Q: What does r2SCAN+D3(BJ) give for orthorhombic carbon disulfide (CS₂) [Cmce] ((010)-plane biaxial strain: +3%)?
A: The calculated E_gap is 3.3 eV.

Q: What does PET-OMat-S (machine-learned potential) give for tetragonal PdNi₂Cd [P4/mmm]?
A: The elastic modulus C44 is 75.75 GPa, the ν (Hill average) is 0.352, the longitudinal acoustic velocity (polycrystalline average) is 4.544 km s⁻¹, the polycrystalline transverse sound velocity is 2.173 km s⁻¹ and the elastic Debye temperature θ_D is 300.9 K.

Task: estimate the GLLB-SC result for CaSnO3 [R-3] (+1.5% shear strain between [0001] and [1-100]).
Answer: m_e* 0.45 m₀

Task: estimate the rSCAN result for rhombohedral Ba₂AsBr [R3̄m].
Answer: m_e* 0.46 m₀